Simulation summary

With r2SCAN with HSE06 band edges, we obtain for the largely disordered Zn3Ir/amorphous ZrO2 interface, with 7 O/nm² at the interface (remark: a learned potential made the glass; doubtful) a Φ_Bp of 3.184 eV.

Calculations on amorphous B0.9Hf0.1O0.94N0.4 on 4H-SiC with r2SCAN with hybrid band edges (remark: a learned potential made the glass) yield a hole barrier from 4H-SiC into B0.9Hf0.1O0.94N0.4 of 1.683 eV.